First-principles data

Within WC, orthorhombic Ge1 Sc1 (space group Pnma) (remark: doubtful: it includes the strain energy of another functional's geometry) is found to have a formation energy of -0.91 eV/atom.

monoclinic Ag1 Nb1 O3 (space group P2_1/c) was studied in PBEsol, where its formation energy equals -1.90 eV/atom.